r2SCAN+rVV10 predicts that the (001) surface of LaAsS4 (P21/m) (remark: the crystal distorts in a learned potential) has a semilocal electron affinity χ = E_vac − EC of 5.05 eV and a semilocal IP of 6.64 eV.

r2SCAN+rVV10 predicts that the (100) facet of Ba3Ga4O9 (barium gallium oxide) (P-1, #2) has a semilocal electron affinity χ = E_vac − EC of 1.45 eV and a semilocal IP of 5.05 eV.

r2SCAN+rVV10 gives the (001) surface of GeAsSe (Pnna) a semilocal electron affinity χ = E_vac − EC of 4.12 eV and a semilocal IP of 5.67 eV.

r2SCAN+rVV10 gives the (001) facet of BiCuO2 (bismuth copper oxide) (P2_1/m, #11) a semilocal electron affinity χ = E_vac − EC of 3.56 eV and a semilocal IP of 4.52 eV.

r2SCAN+rVV10 predicts that the (001) facet of Ba2MoO5 (barium molybdenum oxide) (Pnma, #62) (remark: about 0.9 eV more on a face of like energy) has a semilocal electron affinity χ = E_vac − EC of 1.45 eV and a semilocal IP of 3.94 eV.

r2SCAN+rVV10 gives the (110) surface of zinc-blende MgSe (F-43m) a semilocal electron affinity χ = E_vac − EC of 3.25 eV and a semilocal IP of 6.58 eV.

r2SCAN+rVV10 predicts that the (010) surface of ZrGeTe4 (Cmc21) has a semilocal electron affinity χ = E_vac − EC of 4.29 eV and a semilocal IP of 4.60 eV.

DFT-r2SCAN gives the (010) facet of mullite-type Bi2Al4O9 (remark: about 0.3 eV less on a face of like energy) a semilocal electron affinity χ = E_vac − EC of 2.44 eV and a semilocal IP of 5.85 eV.

r2SCAN+rVV10 gives the (10-14) facet of Cs3(CO3)Cl (R-3c, #167) a semilocal electron affinity χ = E_vac − EC of 0.06 eV and a semilocal IP of 4.01 eV.

r2SCAN+rVV10 predicts that the (011) facet of La3BiO7 (lanthanum bismuth oxide) (Cmcm, #63) has a semilocal electron affinity χ = E_vac − EC of 4.07 eV and a semilocal IP of 5.92 eV.

r2SCAN+rVV10 gives the (0001) surface of La4Ti3O12 (R-3) a semilocal electron affinity χ = E_vac − EC of 2.06 eV and a semilocal IP of 5.48 eV.

r2SCAN+rVV10 gives the (100) surface of SrCaSn (Pnma) (remark: about 0.9 eV more on a face of like energy) a semilocal electron affinity χ = E_vac − EC of 1.81 eV and a semilocal IP of 2.33 eV.